First-principles data

Calculations on BiVSe4 (C2/m) with r²SCAN+D3(BJ) yield a density of states within about 0.2 eV of the Fermi level of 0.560 states/eV per atom, a spin polarisation near the Fermi level of 27.00 % and a largest spin moment on one atom of 1.380 μB.

Calculations on orthorhombic Ga2Ti5ZrO2 (Amm2, no. 38) with PBEsol yield a density of states within about 0.2 eV of the Fermi level of 0.605 states/eV per atom.

With PBEsol, we obtain for monoclinic RhIrSi2 (P21/m, no. 11) (-0.5% biaxial strain in the (010) plane) (remark: doubtful: the average over energy may be far from the value at the Fermi level itself, and can even change the other way) a density of states within about 0.2 eV of the Fermi level of 0.350 states/eV per atom.

Calculations on cubic GaPdV6 (Pm-3, no. 200) with PBEsol yield a density of states within about 0.2 eV of the Fermi level of 1.696 states/eV per atom, a spin polarisation near the Fermi level of 5.37 % and a largest spin moment on one atom of 0.075 μB.

Calculations on hexagonal Al3Pd2 (P63/mmc, no. 194) with WC yield a density of states within about 0.2 eV of the Fermi level of 0.409 states/eV per atom.

With PBEsol+SOC, we obtain for orthorhombic Au3Ni5 (Cmmm, no. 65) a density of states within about 0.2 eV of the Fermi level of 1.603 states/eV per atom, a largest spin moment on one atom of 0.464 μB and a largest orbital moment on one atom, in size of 0.052 μB.

With GAM, we obtain for tetragonal SnCuAg2Se4 (I-4, no. 82) a density of states within about 0.2 eV of the Fermi level of 0.672 states/eV per atom.

Calculations on VIrRhCo (Pmmm) (at 8 GPa) with WC yield a density of states within about 0.2 eV of the Fermi level of 0.601 states/eV per atom and a mean Fermi velocity of 4.200 10⁵ m/s.

Calculations on trigonal NiMo4W (P3m1, no. 156) with BEEF-vdW yield a density of states within about 0.2 eV of the Fermi level of 1.022 states/eV per atom.

Calculations on Mo3Rh (Pm-3n) (-0.75% biaxial strain in the (110) plane) with PBEsol yield a density of states within about 0.2 eV of the Fermi level of 1.252 states/eV per atom, an energy relative to the unstrained cell of 2.355 meV/atom and a mean in-plane stress, positive in tension of -3.187 GPa.

With revTPSS, we obtain for orthorhombic Pt4MoTa (Pmmm, no. 47) a density of states within about 0.2 eV of the Fermi level of 0.581 states/eV per atom.

Calculations on tetragonal PdCo2Fe5 (I-4m2, no. 119) with PBEsol (remark: doubtful: the cells may differ in a second way, such as a distortion that only some of them made, so their differences needn't come from the stated change) yield a density of states within about 0.2 eV of the Fermi level of 0.954 states/eV per atom, a spin polarisation near the Fermi level of -56.21 % and a largest spin moment on one atom of 2.670 μB.

Calculations on TiNbGe2Si2 (C2) with optB88-vdW yield a density of states within about 0.2 eV of the Fermi level of 0.345 states/eV per atom.

With LDA, we obtain for VCl3 (C2/m) a density of states within about 0.2 eV of the Fermi level of 1.009 states/eV per atom, a spin polarisation near the Fermi level of 100 % and a largest spin moment on one atom of 1.681 μB.

With HSE06, we obtain for rhombohedral In2Pt2Mg3 (R-3m, no. 166) (on the lattice of Mg3Ni2In2) a density of states within about 0.2 eV of the Fermi level of 0.230 states/eV per atom, a shear modulus (Hill average) of 38.42 GPa, a Young's modulus (Hill average) of 105.1 GPa, an elastic constant C11 of 237.0 GPa, an elastic constant C12 of 171.2 GPa and an elastic constant C13 of 63.57 GPa.

Calculations on EuZnIn (Imm2) (-0.8% biaxial strain in the (001) plane) with HSE06 yield a density of states within about 0.2 eV of the Fermi level of 0.293 states/eV per atom, a spin polarisation near the Fermi level of 28.42 %, a largest spin moment on one atom of 7.037 μB, an energy relative to the unstrained cell of 0.884 meV/atom and a mean in-plane stress, positive in tension of -0.700 GPa.

With PBEsol, we obtain for hexagonal GaRhZr (P63/mmc, no. 194) a density of states within about 0.2 eV of the Fermi level of 0.555 states/eV per atom, a shear modulus (Hill average) of 60.26 GPa, a Young's modulus (Hill average) of 161.1 GPa, an energy relative to the P-62m structure of 54.09 meV/atom, a Poisson's ratio (Hill average) of 0.337 and a longitudinal speed of sound in a polycrystal of 5.181 km/s.

With r²SCAN+SOC, we obtain for orthorhombic Ag5Pt3 (Cmmm, no. 65) (+2.25% shear strain between [100] and [010]) a density of states within about 0.2 eV of the Fermi level of 0.465 states/eV per atom.

Calculations on CaPdPO6 (P312) (-2.4% biaxial strain in the (0001) plane) with PBEsol (remark: doubtful: the average over energy may be far from the value at the Fermi level itself, and can even change the other way) yield a density of states within about 0.2 eV of the Fermi level of 0.676 states/eV per atom.

With PBEsol, we obtain for tetragonal NiSc5Mg4 (P4/mmm, no. 123) (+2% uniaxial strain along [001], other dimensions held) a density of states within about 0.2 eV of the Fermi level of 1.036 states/eV per atom, an energy relative to the unstrained cell of 1.616 meV/atom and a uniaxial stress, positive in tension of 1.319 GPa.

With HSE06, we obtain for hexagonal Pd2RuMg3Ge3 (P-62m, no. 189) a density of states within about 0.2 eV of the Fermi level of 0.354 states/eV per atom.

With MN15-L, we obtain for trigonal Ti2C (dititanium carbide) (P-3m1, no. 164) (on the lattice of Zr2C) a density of states within about 0.2 eV of the Fermi level of 0.993 states/eV per atom and a mean Fermi velocity of 2.133 10⁵ m/s.

Calculations on tetragonal Gd3S2F4 (I4/mmm, no. 139) (-1.5% uniaxial strain along [001]) with r2SCAN (remark: doubtful: the average over energy may be far from the value at the Fermi level itself, and can even change the other way) yield a density of states within about 0.2 eV of the Fermi level of 1.217 states/eV per atom.

Calculations on orthorhombic NiYGe2 (Cmcm, no. 63) (+3% biaxial strain in the (010) plane) with PBEsol yield a density of states within about 0.2 eV of the Fermi level of 0.389 states/eV per atom, an energy relative to the unstrained cell of 10.70 meV/atom and a mean in-plane stress, positive in tension of 3.529 GPa.